First-principles data

1. TaMoS3Se (P1), Cr substituting for Mo (next to 3 S and 3 Se), 1 in 4: rVV10 substitution energy E_sub 0.63 eV
2. Cu2HgSiSTe3 (Cm), Sb incorporated on the Te sublattice (site 1 of 2), 1 in every 12 substituted: DFT-PBEsol substitution energy E_sub 0.65 eV
3. Sc4Co3Ga (P4/mmm), Pb incorporated on the Ga sublattice, 1 in every 4 substituted: DFT-r2SCAN (remark: doubtful) substitution energy E_sub 0.67 eV
4. PbTe3 (P4/nmm), Se substituting for Te (next to 6 Te), 1 in 24: DFT-r2SCAN (remark: doubtful) substitution energy E_sub 0.14 eV
5. delta′-SrSiO3, H incorporated on the O sublattice (site 3 of 6), 1 in every 24 substituted: r2SCAN+D4 (remark: doubtful: it includes the strain energy of another functional's geometry) substitution energy E_sub 7.04 eV
6. CdAs2 (I4122), Sr incorporated on the Cd sublattice, 1 in every 16 substituted: DFT (LDA) (remark: doubtful: it includes the strain energy of another functional's geometry) substitution energy E_sub -1.86 eV
7. AsOF (P21/c), P substituting for As, 1 in 8: vdW-DF3-opt1 substitution energy E_sub -0.99 eV
8. Ag2CO3 (P-6), B incorporated on the C sublattice (site 1 of 3), 1 in every 6 substituted: DFT-r2SCAN (remark: doubtful) substitution energy E_sub -2.03 eV
9. HfTiV2Ge2 (I4mm), Nb incorporated on the vanadium sublattice, 1 in every 10 substituted: DFT-HSE06 (remark: doubtful: it includes the strain energy of another functional's geometry) substitution energy E_sub 0.09 eV
10. SiSTe (P-1), Al incorporated on the Si sublattice, 1 in every 12 substituted: rev-vdW-DF2 substitution energy E_sub -0.51 eV
11. Sc3Ir2Ni (P-3m1), Ru incorporated on the Ir sublattice (site 2 of 3), 1 in every 12 substituted: r2SCAN+rVV10 substitution energy E_sub 0.70 eV
12. Ba2ZnNAs (P21/m), Cu incorporated on the Zn sublattice, 1 in every 8 substituted: DFT-HSE06 (remark: doubtful) substitution energy E_sub 1.27 eV